## SnRh2Y3, thin film exposing the (101) face, film thickness ~10 Å, plane indexed on the ordered lattice, Co replacing the outermost Rh atoms
mBEEF results
density of states within about 0.2 eV of the Fermi level: 0.619 states/eV per atom

## Ti2HfC2N (1 1 0) (I4mm), 4.4 Å thick layer
r2SCAN results
density of states within about 0.2 eV of the Fermi level: 0.284 states/eV per atom

## GaNiMgSr (11-20) (R3m), 8.5 Å thick layer
r2SCAN results
density of states within about 0.2 eV of the Fermi level: 0.674 states/eV per atom

## In2Ag2Au3 (1 0 0) (C2/m), 5.9 Å thick layer
BEEF-vdW results
density of states within about 0.2 eV of the Fermi level: 0.475 states/eV per atom